With PBEsol, we obtain for the neutral O interstitial (O$_{\mathrm{i}}$) in YSc$_2$GaN (P4/mmm, no. 123) (30-atom cell) a density of electronic states g(E) within roughly 0.4 eV on either side of the Fermi level of 0.429 states/eV per atom.

Calculations on a neutral B interstitial (B$_{\mathrm{i}}$) in WB$_2$ (R$\bar{3}$m, no. 166) (36-atom cell) with r2SCAN+rVV10 yield a density of electronic states g(E) within roughly 0.4 eV on either side of the Fermi level of 0.242 states/eV per atom.

Calculations on a Mn atom occupying a Cu lattice site (Mn$_{\mathrm{Cu}}$) (site 1 of 2) in YbCu$_2$ (P6$_3$/mmc, no. 194) (1 in 24) with r2SCAN+SOC (remark: doubtful) yield a density of electronic states g(E) within roughly 0.4 eV on either side of the Fermi level of 0.488 states/eV per atom.

With r²SCAN, we obtain for a neutral Rh-on-Hf antisite defect (Rh$_{\mathrm{Hf}}$) in Hf$_3$Rh$_2$Al$_3$ (P$\bar{6}$2m, no. 189) (24-atom cell) a density of electronic states g(E) within roughly 0.4 eV on either side of the Fermi level of 0.493 states/eV per atom.

With rev-vdW-DF2, we obtain for a P atom occupying a S lattice site (P$_{\mathrm{S}}$) (site 3 of 4) in PtSSe (P3m1, no. 156) (25% P) a density of electronic states g(E) within roughly 0.4 eV on either side of the Fermi level of 0.256 states/eV per atom.

Calculations on Pt$_3$Se$_4$ (R$\bar{3}$m, no. 166) with r2SCAN+rVV10 yield a density of electronic states g(E) within roughly 0.4 eV on either side of the Fermi level of 0.319 states/eV per atom.

Calculations on a boron atom occupying a copper lattice site in T′-phase La2CuO4 (1 in 5) with PBEsol yield a density of electronic states g(E) within roughly 0.4 eV on either side of the Fermi level of 0.098 states/eV per atom.

Calculations on a neutral Ga vacancy (V$_{\mathrm{Ga}}$) (10-fold site) in CuGa$_5$ (I4/mcm, no. 140) (24-atom cell) with LDA (remark: doubtful) yield a density of electronic states g(E) within roughly 0.4 eV on either side of the Fermi level of 0.273 states/eV per atom.

With r²SCAN, we obtain for Pt$_{12}$CoNi$_2$ (I4/m, no. 87) a density of electronic states g(E) within roughly 0.4 eV on either side of the Fermi level of 1.096 states/eV per atom, a spin polarisation near the Fermi level of -30.23 %, a largest local spin magnetic moment μ$_{spin}$ of 2.263 μ_B and a mixing enthalpy with respect to I4/m Pt$_4$Ni and I4/m Pt$_4$Co of -3.409 meV atom⁻¹.

With HSE06, we obtain for Ti3Pt4Si4 (C2/m) a density of electronic states g(E) within roughly 0.4 eV on either side of the Fermi level of 0.280 states/eV per atom.

Calculations on Ni$_2$Co$_3$Cu$_3$Al$_8$ (Amm2, no. 38) with PBEsol yield a density of electronic states g(E) within roughly 0.4 eV on either side of the Fermi level of 0.448 states/eV per atom and a mixing enthalpy with respect to Cmmm NiCu$_3$Al$_4$ and Cmmm NiCo$_3$Al$_4$ of -3.075 meV atom⁻¹.

Calculations on NbW$_3$CN$_3$ (P$\bar{6}$m2, no. 187) with AM05 yield a density of electronic states g(E) within roughly 0.4 eV on either side of the Fermi level of 0.349 states/eV per atom.

Calculations on a Hf atom occupying an Y lattice site (Hf$_{\mathrm{Y}}$) in YZnNiGe$_2$ (I$\bar{4}$m2, no. 119) (1 in 5) with HSE06 yield a density of electronic states g(E) within roughly 0.4 eV on either side of the Fermi level of 0.177 states/eV per atom.

Calculations on Sc$_5$Ge$_3$ (P6$_3$/mcm, no. 193) with LDA yield a density of electronic states g(E) within roughly 0.4 eV on either side of the Fermi level of 0.715 states/eV per atom.

With rev-vdW-DF2, we obtain for a Sb atom occupying a Te lattice site (Sb$_{\mathrm{Te}}$) (site 2 of 2) in Pt$_3$SSe$_3$Te$_2$ (Cm, no. 8) (1 in 12) a density of electronic states g(E) within roughly 0.4 eV on either side of the Fermi level of 0.257 states/eV per atom.

With HSE06, we obtain for an Y atom occupying a U lattice site (Y$_{\mathrm{U}}$) in cubic Laves phase UIr$_2$ (1 in 8) a density of electronic states g(E) within roughly 0.4 eV on either side of the Fermi level of 0.748 states/eV per atom, a spin polarisation near the Fermi level of 18.31 % and a largest local spin magnetic moment μ$_{spin}$ of 2.081 μ_B.

With TASK, we obtain for a Fe atom occupying a Si lattice site (Fe$_{\mathrm{Si}}$) in Hf$_5$Si$_3$ (P6$_3$/mcm, no. 193) (8.33% Fe) a density of electronic states g(E) within roughly 0.4 eV on either side of the Fermi level of 0.450 states/eV per atom, a spin polarisation near the Fermi level of -5.62 %, a net μ$_{spin}$ per cell of 2.812 μ_B and a largest local spin magnetic moment μ$_{spin}$ of 2.803 μ_B.

With r²SCAN, we obtain for a neutral Cu-on-Pd antisite defect (Cu$_{\mathrm{Pd}}$) (site 3 of 3) in CaPd$_6$Cu$_6$ (C2/m, no. 12) (26-atom cell) a density of electronic states g(E) within roughly 0.4 eV on either side of the Fermi level of 0.324 states/eV per atom.

With r²SCAN, we obtain for a neutral Ru interstitial in YRuSi (P4/nmm) (24-atom cell) a density of electronic states g(E) within roughly 0.4 eV on either side of the Fermi level of 0.573 states/eV per atom.

Calculations on a neutral Al vacancy (V$_{\mathrm{Al}}$) (next to 12 Al) in TiAl$_6$ (C2/m, no. 12) (56-atom cell) with HSE06 yield a density of electronic states g(E) within roughly 0.4 eV on either side of the Fermi level of 0.474 states/eV per atom.

With HSE06, we obtain for a neutral C vacancy (Vac$_{\mathrm{C}}$) (site 3 of 5) in V$_2$WTa$_2$C$_5$ (R3m, no. 160) (40-atom cell) (remark: doubtful: the cells may differ in a second way, such as a distortion that only some of them made, so their differences needn't come from the stated change) a density of electronic states g(E) within roughly 0.4 eV on either side of the Fermi level of 0.334 states/eV per atom.

Calculations on an Au atom occupying a Pt lattice site (Au$_{\mathrm{Pt}}$) in Pt$_2$CuGa (P4/mmm, no. 123) (12.5% Au) with PBEsol yield a density of electronic states g(E) within roughly 0.4 eV on either side of the Fermi level of 0.212 states/eV per atom.

With HSE06, we obtain for a neutral Sc vacancy (V$_{\mathrm{Sc}}$) in MgSc$_2$RuC (P4/mmm, no. 123) (30-atom cell) a density of electronic states g(E) within roughly 0.4 eV on either side of the Fermi level of 0.320 states/eV per atom.

With PBEsol, we obtain for Al substituting for Sn in Pd6SnBi2 (Cm) (1 in 4) a density of electronic states g(E) within roughly 0.4 eV on either side of the Fermi level of 0.416 states/eV per atom.

With HSE06, we obtain for Hf2CoSi2 (C2/m) a density of electronic states g(E) within roughly 0.4 eV on either side of the Fermi level of 0.421 states/eV per atom.

With WC, we obtain for TiMnTe$_8$ (P422, no. 89) a density of electronic states g(E) within roughly 0.4 eV on either side of the Fermi level of 0.510 states/eV per atom, a spin polarisation near the Fermi level of 25.98 % and a largest local spin magnetic moment μ$_{spin}$ of 2.645 μ_B.

Calculations on YSc2PtGa3Ge2 (Amm2) with r²SCAN yield a density of electronic states g(E) within roughly 0.4 eV on either side of the Fermi level of 0.422 states/eV per atom.

Calculations on Hf$_4$ZrCN$_4$ (I4mm, no. 107) with AM05 (remark: doubtful) yield a density of electronic states g(E) within roughly 0.4 eV on either side of the Fermi level of 0.256 states/eV per atom.

Calculations on WB4 (P63/mmc) with r²SCAN yield a density of electronic states g(E) within roughly 0.4 eV on either side of the Fermi level of 0.099 states/eV per atom.

With PBEsol, we obtain for a F atom occupying a B lattice site (F$_{\mathrm{B}}$) in Ba$_2$Pd$_6$BAs (R$\bar{3}$m, no. 166) (1 in 4) a density of electronic states g(E) within roughly 0.4 eV on either side of the Fermi level of 0.476 states/eV per atom.

Calculations on hexagonal Ni$_3$Sn with HSE06 (remark: doubtful: the average over energy may be far from the value at the Fermi level itself, and can even change the other way) yield a density of electronic states g(E) within roughly 0.4 eV on either side of the Fermi level of 0.401 states/eV per atom.

Calculations on a Hf atom occupying a Ta lattice site (Hf$_{\mathrm{Ta}}$) (site 2 of 2) in 6R-TaSe$_2$ (5.56% Hf) with r2SCAN+rVV10 (remark: doubtful: the cells may differ in a second way, such as a distortion that only some of them made, so their differences needn't come from the stated change) yield a density of electronic states g(E) within roughly 0.4 eV on either side of the Fermi level of 0.475 states/eV per atom.